Computed values

the W impurity in the coherent twin boundary (Σ3 [1-10](111) symmetric tilt) of FCC Ir (solute coverage of 1.3 nm⁻²) was studied in RPBE (remark: the same calculation in r2SCAN missed its lab check), where its segregation energy at the most stable site, relative to the most stable site in bulk Ir (negative = bound) equals -0.07 eV.